{"compound": "polar orthorhombic (Pca21) HfO2 with Zr on 50% of the cation sites", "system": "zero stress, single Hf16Zr16O64 SQS, single domain, axis 1 ∥ long axis, axis 3 ∥ P (fluorite reference)", "method": "r2SCAN+rVV10", "remark": "not checked against measurements", "elastic constant C11 [GPa]": 397, "elastic constant C22 [GPa]": 404, "elastic constant C33 [GPa]": 391, "elastic constant C23 [GPa]": 131, "elastic constant C13 [GPa]": 116, "elastic constant C12 [GPa]": 154}
{"compound": "Pca2₁ Hf0.5Zr0.5O2 with 6.25% Sc on cation sites, compensated by vacancies on 1.56% of O sites", "system": "single-domain (001) epitaxial film at +2% in-plane biaxial strain, single Hf15Zr15Sc2O63 SQS, 1 ∥ long axis, 3 ∥ polarization defined relative to the fluorite phase", "method": "r2SCAN+rVV10", "remark": "not checked against measurements", "elastic constant C11 [GPa]": 268, "elastic constant C22 [GPa]": 365, "elastic constant C33 [GPa]": 356, "elastic constant C23 [GPa]": 110, "elastic constant C13 [GPa]": 77, "elastic constant C12 [GPa]": 83}